{"compound": "CeSbTe", "space_group": "P4/nmm", "method": "r2SCAN+rVV10", "mean Bader effective charge QB of Ce [e]": 1.60, "mean Bader effective charge QB of Sb [e]": -0.52, "mean Bader effective charge QB of Te [e]": -1.08}
{"compound": "HgIn4As4Se", "space_group": "R3m", "method": "r2SCAN+rVV10", "mean Bader effective charge QB of Hg [e]": 0.33, "mean Bader effective charge QB of In [e]": 0.86, "mean Bader effective charge QB of As [e]": -0.79, "mean Bader effective charge QB of Se [e]": -0.61}
{"compound": "Y5SnTe4", "space_group": "I4/m", "method": "r2SCAN+rVV10", "mean Bader effective charge QB of Y [e]": 1.66, "mean Bader effective charge QB of Sn [e]": -2.08, "mean Bader effective charge QB of Te [e]": -1.55}
{"compound": "TiTa3Nb6", "space_group": "P21/m", "method": "r2SCAN meta-GGA", "mean Bader effective charge QB of Ti [e]": 0.87, "mean Bader effective charge QB of Ta [e]": -0.17, "mean Bader effective charge QB of Nb [e]": -0.06}
{"compound": "AgCrTiS4", "space_group": "P1", "method": "r2SCAN meta-GGA", "mean Bader effective charge QB of Ag [e]": 0.53, "mean Bader effective charge QB of Cr [e]": 1.40, "mean Bader effective charge QB of Ti [e]": 1.86, "mean Bader effective charge QB of S [e]": -0.95}
{"compound": "CsGeI2Br", "space_group": "Cm", "method": "r2SCAN+rVV10", "mean Bader effective charge QB of Cs [e]": 0.86, "mean Bader effective charge QB of Ge [e]": 0.80, "mean Bader effective charge QB of I [e]": -0.53, "mean Bader effective charge QB of Br [e]": -0.60}
{"compound": "Ba2CuCr2F14", "space_group": "C2/c", "method": "r2SCAN+U", "mean Bader effective charge QB of Ba [e]": 1.78, "mean Bader effective charge QB of Cu [e]": 1.44, "mean Bader effective charge QB of Cr [e]": 2.32, "mean Bader effective charge QB of F [e]": -0.69}
{"compound": "C8H8BrNO4S", "space_group": "P-1", "method": "r2SCAN+rVV10", "mean Bader effective charge QB of C [e]": 0.22, "mean Bader effective charge QB of H [e]": 0.23, "mean Bader effective charge QB of O [e]": -1.32, "mean Bader effective charge QB of N [e]": -1.48, "mean Bader effective charge QB of S [e]": 3.23, "mean Bader effective charge QB of Br [e]": -0.07}
{"compound": "C6H8N2O4", "space_group": "P2_1/c", "method": "r2SCAN+rVV10", "mean Bader effective charge QB of C [e]": 0.93, "mean Bader effective charge QB of H [e]": 0.25, "mean Bader effective charge QB of O [e]": -1.24, "mean Bader effective charge QB of N [e]": -1.31}
{"compound": "Sb2TeSe2", "space_group": "R-3m", "method": "r2SCAN+rVV10", "mean Bader effective charge QB of Sb [e]": 0.85, "mean Bader effective charge QB of Te [e]": -0.52, "mean Bader effective charge QB of Se [e]": -0.59}
{"compound": "PbZnMnF6", "space_group": "P-31c", "method": "r2SCAN+U", "mean Bader effective charge QB of Pb [e]": 1.65, "mean Bader effective charge QB of Zn [e]": 1.51, "mean Bader effective charge QB of Mn [e]": 1.65, "mean Bader effective charge QB of F [e]": -0.80}
{"compound": "Hf2RhIrAs2", "space_group": "Pm", "method": "r2SCAN meta-GGA", "mean Bader effective charge QB of Hf [e]": 1.78, "mean Bader effective charge QB of Rh [e]": -1.09, "mean Bader effective charge QB of Ir [e]": -1.38, "mean Bader effective charge QB of As [e]": -0.55}
{"compound": "ordered Hf0.25Zr0.75Mo2", "space_group": "R3m", "method": "r2SCAN meta-GGA", "mean Bader effective charge QB of Hf [e]": 1.39, "mean Bader effective charge QB of Zr [e]": 1.43, "mean Bader effective charge QB of Mo [e]": -0.71}
{"compound": "DyIBr2", "space_group": "C2/m", "method": "r2SCAN+rVV10", "mean Bader effective charge QB of Dy [e]": 1.98, "mean Bader effective charge QB of I [e]": -0.62, "mean Bader effective charge QB of Br [e]": -0.68}
{"compound": "MnP2O7", "space_group": "P6_3/m", "method": "r2SCAN+U", "mean Bader effective charge QB of Mn [e]": 2.17, "mean Bader effective charge QB of P [e]": 3.91, "mean Bader effective charge QB of O [e]": -1.43}
{"compound": "Ta8Al7", "space_group": "P4_2/mnm", "method": "r2SCAN meta-GGA", "mean Bader effective charge QB of Ta [e]": -0.08, "mean Bader effective charge QB of Al [e]": 0.09}